{"formula": "BaLaAuTeSe2", "sg": "Cmcm", "case": "V on La's site", "xc": "r²SCAN+rVV10 with HSE06 band edges", "remark": "further charges may be stable", "zero phonon line (electron capture at charge 0) [eV]": 1.21, "relaxation energy (electron capture at charge 0) [eV]": 0.37, "mean phonon energy (electron capture at charge 0) [meV]": 16, "lower bound on the Huang Rhys factor (electron capture at charge 0)": 23.8, "classical barrier to nonradiative capture (electron capture at charge 0) [eV]": 0.47, "emission peak if radiative (electron capture at charge 0) [eV]": 0.84}
{"formula": "periclase (magnesium oxide)", "case": "S replacing O", "xc": "HSE06", "remark": "further charges may be stable", "emission width at 300 K (electron capture at charge +1) [eV]": 0.66}